Calculated properties

formula & system & functional & remark & result \\
\hline
amorphous InGaZnO4 of low density (5.24 g/cm³) & O atom (neighbours Zn at 1.85 Å (which has 4 O), Zn at 1.96 Å (4 O), In at 2.04 Å (5 O)), defect-free, quenched sample 4, 1 eV broadening, energy scale calibrated to ZnO's measured peak & r2SCAN with a full core hole & such values missed their lab check; a learned potential made the glass & leading-edge position of the O K-edge XAS at σ_abs = 0.25 Mb 531.39 eV; absorption-weighted mean photon energy ⟨E⟩ at the O K edge from 528 to 548 eV 538.87 eV; position of the 1st of 3 absorption peaks at the O K edge 534.5 eV; photon energy of O K-edge absorption peak 2 of 3 538.5 eV; O K-edge absorption peak energy (3rd of 3 peaks) 544.2 eV \\
amorphous In-Ga oxide (In:Ga = 3:1) & O atom (neighbours In at 2.11 Å (which has 6 O), In at 2.12 Å (5 O), In at 2.25 Å (5 O), In at 2.26 Å (6 O)), defect-free, quenched sample 1, 1 eV broadening, energy scale calibrated to ZnO's measured peak & LAK with a full core hole on r2SCAN geometries & such values missed their lab check; a learned potential made the glass & leading-edge position of the O K-edge XAS at σ_abs = 0.25 Mb 531.38 eV; absorption-weighted mean photon energy ⟨E⟩ at the O K edge from 528 to 548 eV 538.39 eV; position of the 1st of 4 absorption peaks at the O K edge 533.1 eV; photon energy of O K-edge absorption peak 2 of 4 538.4 eV; O K-edge absorption peak energy (3rd of 4 peaks) 541.3 eV; photon energy of the 4th of 4 absorption maxima at the oxygen K edge 547.0 eV \\
amorphous In2O3 (a-In2O3) & O atom (neighbours In at 2.05 Å (which has 6 O), In at 2.11 Å (6 O), In at 2.20 Å (6 O), In at 2.23 Å (6 O)), sample 4, generated by quenching, no defect introduced, smeared by 1 eV, energy axis anchored to the peak position measured for ZnO & r2SCAN with a full core hole & such values missed their lab check; a learned potential made the glass & leading-edge position of the O K-edge XAS at σ_abs = 0.25 Mb 532.20 eV; absorption-weighted mean photon energy ⟨E⟩ at the O K edge from 528 to 548 eV 538.24 eV; position of the 1st of 2 absorption peaks at the O K edge 533.8 eV; photon energy of O K-edge absorption peak 2 of 2 537.3 eV \\
In-Ga-Zn oxide (amorphous, 2:1:2 metal atomic ratio) & O atom (neighbours Zn at 2.00 Å (which has 4 O), Zn at 2.03 Å (4 O), In at 2.08 Å (4 O), In at 2.20 Å (5 O); 2.93 Å from the defect) at an O vacancy (charge 0; the missing O was bonded to 2 In and 2 Zn; nearest metals Zn at 1.8 Å, In at 1.9 Å, Zn at 2.2 Å, In at 2.5 Å and In at 2.9 Å), spectrum broadened by 1 eV, photon energies calibrated using the experimental ZnO peak & r2SCAN with a full core hole & such values missed their lab check; a learned potential made the glass; it may ionize in a larger cell & leading-edge position of the O K-edge XAS at σ_abs = 0.25 Mb 531.88 eV; absorption-weighted mean photon energy ⟨E⟩ at the O K edge from 528 to 548 eV 538.59 eV; position of the 1st of 4 absorption peaks at the O K edge 533.3 eV; photon energy of O K-edge absorption peak 2 of 4 535.9 eV; O K-edge absorption peak energy (3rd of 4 peaks) 543.1 eV; photon energy of the 4th of 4 absorption maxima at the oxygen K edge 547.4 eV \\
amorphous In-Ga-O with In:Ga = 1:1 & O atom (of a hydroxyl; neighbours Ga at 1.92 Å (which has 5 O), In at 2.21 Å (6 O), In at 2.52 Å (6 O); H at 0.969 Å; 0.97 Å from the defect) at interstitial H (charge +1; as a hydroxyl; nearest metals Ga at 2.4 Å, In at 2.6 Å, Ga at 2.9 Å, In at 3.0 Å and In at 3.2 Å), spectrum broadened by 1 eV, photon energies calibrated using the experimental ZnO peak & r2SCAN with half a core hole & such values missed their lab check; a learned potential made the glass & leading-edge position of the O K-edge XAS at σ_abs = 0.25 Mb 534.33 eV; absorption-weighted mean photon energy ⟨E⟩ at the O K edge from 528 to 548 eV 540.30 eV; position of the 1st of 3 absorption peaks at the O K edge 536.8 eV; photon energy of O K-edge absorption peak 2 of 3 539.2 eV; O K-edge absorption peak energy (3rd of 3 peaks) 546.7 eV \\
amorphous In-Ga-Zn oxide (In:Ga:Zn = 3:1:1) & O atom (neighbours Zn at 1.92 Å (which has 4 O), Zn at 1.97 Å (5 O), Zn at 1.98 Å (5 O), In at 2.13 Å (6 O)), defect-free, quenched sample 3, rearranged to a lower form, 1 eV broadening, energy scale calibrated to ZnO's measured peak & r2SCAN with a full core hole & such values missed their lab check; a learned potential made the glass & leading-edge position of the O K-edge XAS at σ_abs = 0.25 Mb 532.38 eV; absorption-weighted mean photon energy ⟨E⟩ at the O K edge from 528 to 548 eV 538.61 eV; position of the 1st of 2 absorption peaks at the O K edge 535.3 eV; photon energy of O K-edge absorption peak 2 of 2 539.3 eV \\
amorphous In-Zn-O with In:Zn = 1:3 & O atom (neighbours Zn at 1.91 Å (which has 3 O), Zn at 2.00 Å (4 O), Zn at 2.01 Å (4 O), In at 2.14 Å (5 O); 3.08 Å from the defect) at an O vacancy (charge +2; the missing O was bonded to 2 In and 2 Zn; nearest metals In at 2.2 Å, Zn at 2.5 Å, Zn at 2.5 Å, In at 2.7 Å and In at 3.2 Å), spectrum broadened by 1 eV, photon energies calibrated using the experimental ZnO peak & r2SCAN with a full core hole & such values missed their lab check; a learned potential made the glass & leading-edge position of the O K-edge XAS at σ_abs = 0.25 Mb 531.87 eV; absorption-weighted mean photon energy ⟨E⟩ at the O K edge from 528 to 548 eV 538.69 eV; position of the 1st of 2 absorption peaks at the O K edge 533.8 eV; photon energy of O K-edge absorption peak 2 of 2 541.9 eV \\
In-Ga-Zn oxide (amorphous, 2:1:1 metal atomic ratio) & O atom (of a hydroxyl; neighbours Zn at 1.97 Å (which has 4 O), Zn at 2.02 Å (4 O), In at 2.24 Å (6 O); H at 1.006 Å; 1.01 Å from the defect) at interstitial H (charge +1; as a hydroxyl; nearest metals Zn at 2.2 Å, Ga at 2.4 Å, Zn at 2.4 Å, In at 2.6 Å and In at 2.8 Å), spectrum broadened by 1 eV, photon energies calibrated using the experimental ZnO peak & r2SCAN with half a core hole & such values missed their lab check; a learned potential made the glass & leading-edge position of the O K-edge XAS at σ_abs = 0.25 Mb 534.08 eV; absorption-weighted mean photon energy ⟨E⟩ at the O K edge from 528 to 548 eV 540.15 eV; position of the only O K-edge absorption peak 540.2 eV \\
In-Ga-Zn oxide (amorphous, 10:1:1 metal atomic ratio) & O atom (neighbours In at 2.08 Å (which has 5 O), In at 2.17 Å (5 O), In at 2.31 Å (6 O), In at 2.42 Å (6 O); 2.47 Å from the defect) at an O vacancy (charge +2; the missing O was bonded to 4 In; nearest metals In at 2.3 Å, In at 2.4 Å, In at 2.4 Å, In at 2.8 Å and In at 3.4 Å), spectrum broadened by 1 eV, photon energies calibrated using the experimental ZnO peak & LAK with a full core hole on r2SCAN geometries & such values missed their lab check; a learned potential made the glass & leading-edge position of the O K-edge XAS at σ_abs = 0.25 Mb 530.50 eV; absorption-weighted mean photon energy ⟨E⟩ at the O K edge from 528 to 548 eV 538.38 eV; position of the 1st of 4 absorption peaks at the O K edge 533.7 eV; photon energy of O K-edge absorption peak 2 of 4 538.5 eV; O K-edge absorption peak energy (3rd of 4 peaks) 541.8 eV; photon energy of the 4th of 4 absorption maxima at the oxygen K edge 546.9 eV \\
In-Ga-Zn oxide (amorphous, 1:3:6 metal atomic ratio) & O atom (of a hydroxyl; neighbours Zn at 1.97 Å (which has 4 O), In at 2.15 Å (5 O); H at 0.970 Å; 0.97 Å from the defect) at interstitial H (charge +1; as a hydroxyl; nearest metals Zn at 2.5 Å, In at 2.5 Å, Zn at 2.8 Å, In at 2.8 Å and Zn at 2.8 Å), spectrum broadened by 1 eV, photon energies calibrated using the experimental ZnO peak & r2SCAN with a full core hole & such values missed their lab check; a learned potential made the glass & leading-edge position of the O K-edge XAS at σ_abs = 0.25 Mb 533.11 eV; absorption-weighted mean photon energy ⟨E⟩ at the O K edge from 528 to 548 eV 539.10 eV; position of the 1st of 2 absorption peaks at the O K edge 534.6 eV; photon energy of O K-edge absorption peak 2 of 2 538.0 eV \\
amorphous In-Zn-O with In:Zn = 1:1 & O atom (neighbours Zn at 1.91 Å (which has 4 O), Zn at 1.93 Å (3 O), In at 2.19 Å (5 O), In at 2.41 Å (6 O); 3.43 Å from the defect) at an O vacancy (charge +2; the missing O was bonded to 2 In and 1 Zn; nearest metals In at 2.0 Å, In at 2.1 Å, Zn at 2.8 Å, Zn at 3.3 Å and Zn at 3.5 Å), spectrum broadened by 1 eV, photon energies calibrated using the experimental ZnO peak & LAK with a full core hole on r2SCAN geometries & such values missed their lab check; a learned potential made the glass & leading-edge position of the O K-edge XAS at σ_abs = 0.25 Mb 531.55 eV; absorption-weighted mean photon energy ⟨E⟩ at the O K edge from 528 to 548 eV 538.30 eV; position of the 1st of 4 absorption peaks at the O K edge 533.6 eV; photon energy of O K-edge absorption peak 2 of 4 539.2 eV; O K-edge absorption peak energy (3rd of 4 peaks) 542.2 eV; photon energy of the 4th of 4 absorption maxima at the oxygen K edge 544.0 eV \\
In-Ga-Zn oxide (amorphous, 5:1:3 metal atomic ratio) & O atom (neighbours Ga at 1.84 Å (which has 4 O), Ga at 1.91 Å (3 O), In at 2.16 Å (6 O); 3.09 Å from the defect) at an O vacancy (charge 0; the missing O was bonded to 2 In, 1 Ga and 1 Zn; nearest metals Ga at 1.7 Å, Zn at 1.7 Å, In at 2.5 Å, In at 3.0 Å and Ga at 3.5 Å), spectrum broadened by 1 eV, photon energies calibrated using the experimental ZnO peak & r2SCAN with half a core hole & such values missed their lab check; a learned potential made the glass & leading-edge position of the O K-edge XAS at σ_abs = 0.25 Mb 532.06 eV; absorption-weighted mean photon energy ⟨E⟩ at the O K edge from 528 to 548 eV 538.86 eV; position of the 1st of 3 absorption peaks at the O K edge 536.7 eV; photon energy of O K-edge absorption peak 2 of 3 538.8 eV; O K-edge absorption peak energy (3rd of 3 peaks) 545.2 eV \\
In-Ga-Zn oxide (amorphous, 4:1:1 metal atomic ratio) & mean spectrum of 8 random O atoms, sample 2, generated by quenching, no defect introduced, smeared by 1 eV, energy axis anchored to the peak position measured for ZnO & LAK with a full core hole on r2SCAN geometries & such values missed their lab check; a learned potential made the glass & leading-edge position of the O K-edge XAS at σ_abs = 0.25 Mb 531.78 eV; absorption-weighted mean photon energy ⟨E⟩ at the O K edge from 528 to 548 eV 538.41 eV; position of the 1st of 2 absorption peaks at the O K edge 534.6 eV; photon energy of O K-edge absorption peak 2 of 2 536.6 eV \\
amorphous Ga2O3 (a-Ga2O3) & O atom (neighbours Ga at 1.87 Å (which has 4 O), Ga at 1.90 Å (4 O), Ga at 1.92 Å (4 O); 2.81 Å from the defect) at an O vacancy (charge 0; the missing O was bonded to 3 Ga; nearest metals Ga at 1.5 Å, Ga at 1.6 Å, Ga at 2.2 Å, Ga at 3.4 Å and Ga at 3.5 Å), spectrum broadened by 1 eV, photon energies calibrated using the experimental ZnO peak & r2SCAN with half a core hole & such values missed their lab check; a learned potential made the glass & leading-edge position of the O K-edge XAS at σ_abs = 0.25 Mb 533.27 eV; absorption-weighted mean photon energy ⟨E⟩ at the O K edge from 528 to 548 eV 539.18 eV; position of the 1st of 3 absorption peaks at the O K edge 535.0 eV; photon energy of O K-edge absorption peak 2 of 3 539.5 eV; O K-edge absorption peak energy (3rd of 3 peaks) 546.6 eV \\
amorphous In-Ga-Zn oxide (In:Ga:Zn = 5:1:6) & O atom (of a hydroxyl; neighbours In at 2.16 Å (which has 6 O), Zn at 2.16 Å (5 O), Zn at 2.18 Å (5 O); H at 0.966 Å; 0.97 Å from the defect) at interstitial H (charge +1; as a hydroxyl; nearest metals Zn at 2.6 Å, Zn at 2.6 Å, In at 2.6 Å, Zn at 2.8 Å and Zn at 2.8 Å), 1 eV broadening, energy scale calibrated to ZnO's measured peak & r2SCAN with a full core hole & such values missed their lab check; a learned potential made the glass; includes a lasting rearrangement of the glass & leading-edge position of the O K-edge XAS at σ_abs = 0.25 Mb 532.88 eV; absorption-weighted mean photon energy ⟨E⟩ at the O K edge from 528 to 548 eV 539.37 eV; position of the 1st of 2 absorption peaks at the O K edge 535.0 eV; photon energy of O K-edge absorption peak 2 of 2 538.5 eV \\
In-Ga-Zn oxide (amorphous, 2:2:1 metal atomic ratio) & O atom (neighbours Ga at 1.87 Å (which has 5 O), Zn at 1.94 Å (4 O), In at 2.19 Å (6 O)), sample 4, generated by quenching, no defect introduced, smeared by 1 eV, energy axis anchored to the peak position measured for ZnO & LAK with a full core hole on r2SCAN geometries & such values missed their lab check; a learned potential made the glass & leading-edge position of the O K-edge XAS at σ_abs = 0.25 Mb 531.49 eV; absorption-weighted mean photon energy ⟨E⟩ at the O K edge from 528 to 548 eV 538.29 eV; position of the 1st of 2 absorption peaks at the O K edge 534.3 eV; photon energy of O K-edge absorption peak 2 of 2 538.9 eV \\
In-Ga-Zn oxide (amorphous, 3:1:2 metal atomic ratio) & O atom (neighbours Zn at 2.07 Å (which has 4 O), In at 2.15 Å (5 O), In at 2.20 Å (5 O), In at 2.25 Å (5 O); 3.34 Å from the defect) at an O vacancy (charge +2; the missing O was bonded to 3 In and 1 Zn; nearest metals Zn at 1.9 Å, In at 1.9 Å, In at 2.6 Å, In at 2.9 Å and In at 3.0 Å), spectrum broadened by 1 eV, photon energies calibrated using the experimental ZnO peak & r2SCAN with half a core hole & such values missed their lab check; a learned potential made the glass & leading-edge position of the O K-edge XAS at σ_abs = 0.25 Mb 531.64 eV; absorption-weighted mean photon energy ⟨E⟩ at the O K edge from 528 to 548 eV 538.22 eV; position of the 1st of 2 absorption peaks at the O K edge 533.4 eV; photon energy of O K-edge absorption peak 2 of 2 536.7 eV \\
In-Ga-Zn oxide (amorphous, 1:1:2 metal atomic ratio) & mean spectrum of 8 random O atoms, sample 3, generated by quenching, no defect introduced, smeared by 1 eV, energy axis anchored to the peak position measured for ZnO & r2SCAN with a full core hole & such values missed their lab check; a learned potential made the glass & leading-edge position of the O K-edge XAS at σ_abs = 0.25 Mb 532.08 eV; absorption-weighted mean photon energy ⟨E⟩ at the O K edge from 528 to 548 eV 538.48 eV; position of the only O K-edge absorption peak 536.1 eV \\